Calculated properties

Within PET-OMAD-S (machine-learned potential), KRhO2 (P63/mmc, hexagonal) (remark: without LO-TO splitting) is found to have a highest optical phonon frequency at Γ of 526 cm-1. Within GGA-PBEsol, Sc2ZrAuCu2Al3 (Amm2, orthorhombic) (remark: without LO-TO splitting) is found to have a highest optical phonon frequency at Γ of 333 cm-1. CdHgZn2Se4 (R3m, rhombohedral) was studied in GGA-PBEsol (remark: without LO-TO splitting), where its highest optical phonon frequency at Γ equals 222 cm-1. Nb3AsP2 (P-6m2, hexagonal) was studied in GGA-PBEsol (remark: without LO-TO splitting), where its highest optical phonon frequency at Γ equals 393 cm-1. Within GGA-PBEsol, Ga2Al3N5 (Imm2, orthorhombic) (at a pressure of 15 GPa) (remark: without LO-TO splitting) is found to have a highest optical phonon frequency at Γ of 826 cm-1. Within r²SCAN, Cd2Mg2SeTe3 (R3m, rhombohedral) (remark: without LO-TO splitting) is found to have a highest optical phonon frequency at Γ of 278 cm-1. Y2TeSeF2 (C2/m, monoclinic) ((010)-plane biaxial strain: +1%) was studied in r²SCAN (remark: without LO-TO splitting), where its highest optical phonon frequency at Γ equals 429 cm-1. Within r²SCAN, CsInC2S6 (R-3, rhombohedral) (remark: without LO-TO splitting) is found to have a highest optical phonon frequency at Γ of 903 cm-1. Pd2NiIn4 (R-3m, rhombohedral) was studied in r²SCAN (remark: without LO-TO splitting), where its highest optical phonon frequency at Γ equals 203 cm-1. Within PET-OMat-S (machine-learned potential), Ti3Mo5 (Im-3m, cubic) (remark: without LO-TO splitting) is found to have a highest optical phonon frequency at Γ of 271 cm-1. La3ZnIn2 (P4/mmm, tetragonal) ((001)-plane biaxial strain: +0.75%) was studied in r²SCAN (remark: without LO-TO splitting), where its highest optical phonon frequency at Γ equals 113 cm-1. Within r²SCAN, scandium(III) sulfide (Sc2S3) (C2/m, monoclinic) (-2.25% strain along [010], no Poisson relaxation) (remark: without LO-TO splitting) is found to have a highest optical phonon frequency at Γ of 385 cm-1. LaYGaSn (Amm2, orthorhombic) was studied in HSE (remark: without LO-TO splitting), where its highest optical phonon frequency at Γ equals 177 cm-1. Mg2Y3Sc (P4/mmm) (+1.5% uniaxial strain along [100]) was studied in PET-OMAD-S (machine-learned potential) (remark: without LO-TO splitting), where its highest optical phonon frequency at Γ equals 220 cm-1. Within HSE, CaMgZn2Al (I-4m2, tetragonal) ((001)-plane biaxial strain: -0.75%) (remark: without LO-TO splitting) is found to have a highest optical phonon frequency at Γ of 264 cm-1. Within r²SCAN, orthorhombic copper germanium selenide ((001)-plane biaxial strain: -0.5%) (remark: without LO-TO splitting) is found to have a highest optical phonon frequency at Γ of 272 cm-1. Within GGA-PBEsol, In2Ga3As2Sb3 (R3m, rhombohedral) ((10-10)-plane biaxial strain: +1%) (remark: without LO-TO splitting) is found to have a highest optical phonon frequency at Γ of 240 cm-1. Within PET-MAD-S 1.6 (machine-learned potential), YSc6InN8 (Cmmm, orthorhombic) (remark: without LO-TO splitting) is found to have a highest optical phonon frequency at Γ of 658 cm-1. MoP2 (C2/m) was studied in GGA-PBEsol (remark: without LO-TO splitting), where its highest optical phonon frequency at Γ equals 478 cm-1. cadmium metagermanate ilmenite was studied in GGA-PBEsol (remark: without LO-TO splitting), where its highest optical phonon frequency at Γ equals 672 cm-1. Ga4AlN2As3 (R3m, rhombohedral) was studied in GGA-PBEsol (remark: without LO-TO splitting), where its highest optical phonon frequency at Γ equals 677 cm-1. sodium tetrafluoroaurate (NaAuF4) (I4/mcm, tetragonal) was studied in SevenNet-l3i5 (machine-learned potential) (remark: without LO-TO splitting), where its highest optical phonon frequency at Γ equals 537 cm-1. Rh2PdZn3 (P4/mmm, tetragonal) ((100)-plane biaxial strain: +0.5%) was studied in r²SCAN (remark: without LO-TO splitting), where its highest optical phonon frequency at Γ equals 225 cm-1. L21 Co2FeAl ((001)-plane biaxial strain: -3%) was studied in GGA-PBEsol (remark: without LO-TO splitting), where its highest optical phonon frequency at Γ equals 377 cm-1.